First-principles data

Crystal	Case	Theory	Remark	Isotropic component of the ¹⁷⁷Hf hyperfine tensor [MHz]	b(¹⁷⁷Hf) in A∥ = a + 2b [MHz]
m-hafnium oxide	F–F complex (F_i–F_O), charge +1, spin 1/2, on the O site with 3 Hf at a mean 2.08 Å, about C1 symmetry, nucleus: Hf with 7 O at 2.05 to 2.24 Å, 3.06 Å from the atom with the most spin	PBEsol on HSE06 geometries	a lower, rearranged state exists; the isotropic part lacks core polarization	-4.10	-0.10